Task: estimate the HSE06 hybrid DFT result for a Co interstitial in ordered Ge0.25Si0.75 (space group P-4m2) (alloy with ordered site occupancies) (remark: this charge state isn't settled).
Answer: d_min(Co–Si), q = +1 2.43 angstrom